compound & symmetry & theory & remark & formation enthalpy [eV atom⁻¹] \\
\hline
tetragonal AuAgCu$_4$Y$_6$ & I4/mmm, no. 139 & vdW-DF2 & - & -0.46 \\
monoclinic Ta$_2$Zr$_4$Si$_5$ & C2/m, no. 12 & HSE06 & - & -0.46 \\
cubic Mn$_2$As & F$\bar{4}$3m, no. 216 & SevenNet-l3i5 (machine-learned potential) & - & -0.22 \\
Hg2Zn3Se2STe2 & Cm & PET-OMat-S (machine-learned potential) & - & -0.42 \\
tetragonal Al$_4$Ru$_5$Nb & P4/mmm, no. 123 & rev-vdW-DF2 & doubtful: it includes the strain energy of another functional's geometry & -0.56 \\
orthorhombic Ni$_2$Cu$_2$PtNb & Imm2, no. 44 & PBEsol & - & -0.28 \\
orthorhombic Rh$_3$Ir & Pmmm, no. 47 & r2SCAN+SOC & - & -0.02 \\
monoclinic GaAl$_5$In$_2$Se$_4$S$_4$ & Cm, no. 8 & TM & doubtful: it includes the strain energy of another functional's geometry & -0.66 \\